DFT results

According to CCSD(T)//ωB97X-D3(BJ), gas-phase negative ion formation via e⁻ + HfO(OH) → Hf(OH)⁻ + O (remark: not checked against measurements) has a thermochemical threshold E_th(0 K) of 7.34 eV.
According to DD-RSH-CAM, Sc on B's site in h-BN (space group P63/mmc) (remark: less sure for a partly filled d or f shell) has a charge-state transition level (+/0) referenced to the VBM of 1.03 eV, a charge-state transition level (+/0) under the CBM of 5.70 eV, a charge-state transition level (0/-) referenced to the VBM of 5.76 eV and a charge-state transition level (0/-) under the CBM of 0.97 eV.
At the optB88-vdW//rev-vdW-DF2 level, N2* → 2 N* on O-precovered Rh(111) (9.9 O/nm²) (1.01 nm² cell) (remark: not checked against measurements; the layer rearranges into a higher form than its reference, and a lower one may exist; the search may have missed a lower arrangement of the layer) shows a reaction energy with each species adsorbed separately of 2.61 eV.
According to r2SCAN+rVV10, layered hexagonal (held flat) AlN with La on 16.7% of the cation sites (stress-free, one quasi-random Al40La8N48 cell) has an effective coordination number (ECN) of Al of 4.0, a mean bond length of aluminum atoms of 1.944 Å, an effective coordination number (ECN) of La of 4.7, a mean bond length of lanthanum atoms of 2.349 Å, an effective coordination number (ECN) of N of 3.6 and a mean bond length of nitrogen atoms of 1.950 Å.
At the ωB97M-V/SMD//B3LYP-D4 level, the first intermediate in the aqueous cleavage of the Sn-O bond of Sn(OH)3-OSn(OH)3 (a cluster model of SnO2) by H2O2 (keeping its O-O bond) (3 further explicit waters, etchant at 1 mol/L, a path on which the metal first binds the new group; at this point: with the bond whole and a new group other than water on the metal) shows a Wiberg bond index of the Sn–O bond to the leaving group of 0.42, an IAO-derived charge of the tin center of 1.96 e and a partial charge on the leaving oxygen from intrinsic atomic orbital analysis of -0.85 e.
At the r2SCAN level, a defect pair of a substitutional carbon impurity and cobalt at an interstitial site (C_{Si}–Co_{i}) in Si (charge 0, C2v symmetry, local vibrational mode: the highest of 3 found about its light atoms) (remark: further local modes may be missing) shows a harmonic isotope shift ν(¹³C) − ν(¹²C) for substitution of the defect C atom of -20.2 cm⁻¹ and a change in harmonic wavenumber when one silicon-28 atom 1.98 Å from the defect's carbon is replaced by silicon-30 of -1.8 cm⁻¹.
At the LAK on r2SCAN geometries level, a Zn atom (bonded to 5 O; 3.92 Å from the defect) at an O vacancy (charge 0; the missing O was bonded to 1 Ga and 2 Zn; nearest metals Ga at 1.6 Å, Zn at 1.7 Å, Zn at 1.8 Å, In at 3.0 Å and Ga at 3.4 Å) in amorphous In-Ga-Zn-O (In:Ga:Zn = 5:1:3) (remark: such values missed their lab check; a learned potential made the glass) shows a C_Q (e²qQ/h) of ⁶⁷Zn of 19.0 MHz.
At the r2SCAN+rVV10//rev-vdW-DF2 level, CH3CH2CHC on Pt(111) (remark: the same calculation in rev-vdW-DF2 missed its lab check) shows a formation energy ΔE_f with respect to gaseous CH4 and H2 of 2.59 eV.
At the PBEsol level, vanadium (V, which isn't a vacancy) on Co's site in fluorite-type CoSi2 (space group Fm-3m) (remark: not checked against measurements) shows a minimum principal component of the elastic dipole tensor (positive = expansive) of -0.7 eV, a middle principal value of the elastic dipole tensor P_ij (positive = expands the crystal) of 12.9 eV and a largest eigenvalue of the defect force-dipole tensor (positive when the defect expands the lattice) of 12.9 eV.
According to r2SCAN+rVV10, vanadium on Mo's site beside a vacancy of S in free-standing monolayer 2H-MoS2 (remark: such values missed their lab check) has a charge-state transition level (-/2-) referenced to the VBM of 2.48 eV, a charge-state transition level (-/2-) under the CBM of -0.71 eV and a vacuum-aligned ε(-1/-2) of -3.68 eV.
At the DD-r2SCAN level, tellurium at the oxygen position (TeO) in beta-Ga2O3 (on the O site with 3 Ga neighbours at a mean 1.91 Å, net spin 1 μB at charge +5 and 0 μB at charge +4) (remark: it has rearranged away from the named sites; one charge is never the lowest (negative U); the same atoms are lower as another defect; an unsure charge correction) shows a charge-state transition level (5+/4+) referenced to the VBM of 1.76 eV and a charge-state transition level (5+/4+) under the CBM of 3.78 eV.
At the r2SCAN on r2SCAN+rVV10 geometries level, reacted Cl2 (split into Cl (on O) and Cl (on Al)) on clean (0001) face of Al2O3 in the alpha phase (coverage 0.73 per nm²) (remark: other products may be lower) shows a change in vacuum level on adsorption (after minus before) of 0.94 eV.